First-principles data

Calculations on Ce₂N₂Se (10-11) in P-3m1, #164 (thickness t = 12.1 Å) with GGA-PBEsol yield a computed minimum direct energy gap of 0.882 eV. With GGA-PBEsol, we obtain for a (110)-oriented surface of cesium chloride CsCl₂ in I4/mmm, #139 (thickness t = 10.0 Å) a computed minimum direct energy gap of 2.474 eV.